Calculated properties

rhombohedral Mn2Fe3W(PO4)6 (space group R3, No. 146); r²SCAN+U; shear modulus: 56 GPa; Young's modulus: 148 GPa
Ba3Sc2S6 (space group I4/mmm); diffusion Monte Carlo on cohesion (with LDA's fixed nodes); cohesive energy by diffusion Monte Carlo: 5.15 eV per atom
orthorhombic Ga2SnSiS6 (space group Fdd2, No. 43); DD-RSH-CAM with spin-orbit coupling; calculated band gap: 2.8 eV
(0 1 0) monoclinic MnGa2F6 surface (space group C2/c, No. 15); r²SCAN+U; ionization potential: 6.9 eV
antiperovskite Co3CuN; PBEsol+DMFT at 600 K with a fixed double counting, paramagnetic; paramagnet's gap by DMFT: 0.0 eV; mass enhancement by DMFT: 2.71; electronic heat capacity coefficient γ by DMFT, per formula unit: 105.1 mJ/(mol K²); largest instantaneous local moment along one axis by DMFT: 1.60 μB; paramagnet's largest lasting local moment along one axis by DMFT: 0.84 μB
double perovskite Sr2GdRuO6; r²SCAN; density: 6.32 g/cm³; energy above competing phases: -15 meV/atom; cohesive energy: 5.78 eV/atom
hexagonal ZrFe3Ge2 (space group P6/mmm, No. 191); r²SCAN; volume: 15 Å³ per atom
cubic Ti4Ni2O (space group Fd-3m, No. 227); r²SCAN; formation energy: -1.1 eV per atom
LiSn(PO4)(OH) (space group P-1); r²SCAN; density: 3.67 g/cm³; energy above competing phases: 72 meV/atom; cohesive energy: 4.73 eV/atom
CuPt-ordered GaAlAs2 (space group R3m, No. 160); r²SCAN+rVV10; density: 4.52 g/cm³; energy above competing phases: 3 meV/atom; cohesive energy: 3.75 eV/atom
trigonal Ca6N3ClF2 (space group P-3m1, No. 164); r²SCAN; calculated band gap: 2.6 eV
monoclinic CsSi2O4(OH) (space group C2/m, No. 12); r²SCAN; density: 3.10 g/cm³; energy above competing phases: -7 meV/atom; cohesive energy: 5.53 eV/atom